Computed values

crystal & symmetry & system & theory & remark & surface energy [J/m^2] \\
\hline
TiSe & P6$_3$/mmc & (10-10) facet, 8.7 Å slab & SevenNet-0 (machine-learned potential) & - & 0.48 \\
WTaN$_2$ & Imm2 & (1 0 0) facet, 7.3 Å slab & vdW-DF & doubtful: it includes the strain energy of another functional's geometry & 2.32 \\
L12 Ni$_3$Si & - & (1 1 1) facet, 6.0 Å slab & PBE & doubtful: it includes the strain energy of another functional's geometry & 1.82 \\
CrWSi$_4$ & C2/m & (1 0 0) facet, 11.5 Å slab & rev-vdW-DF2 & doubtful: it includes the strain energy of another functional's geometry & 2.60 \\
CdGePAs & R3m & (11-20) facet, 8.2 Å slab & SevenNet-l3i5 (machine-learned potential) & - & 0.35 \\
Co2NiSi6 & I4/mmm & (100) surface, 3.8 Å film & r2SCAN & - & 1.74 \\
GaMgN & P4/nmm & (1 0 0) facet, 7.9 Å slab & PBEsol+D3(BJ) & doubtful: it includes the strain energy of another functional's geometry & 1.97 \\
CsCl-type AlRu & - & (1 1 0) facet, 12.6 Å slab & PBE & doubtful: it includes the strain energy of another functional's geometry & 2.28 \\